| Compound | System | Theory | Remark | IAO atomic charge of zinc in the electronic ground state [e] |
|---|---|---|---|---|
| amorphous SiO2 on amorphous InGaZnO4 | Zn atom (bonded to 5 O at 1.99 to 2.18 Å; 2.0 Å into the amorphous InGaZnO4 from the interface) in a stack | HSE06 hybrid DFT | one small model of the interface | 1.54 |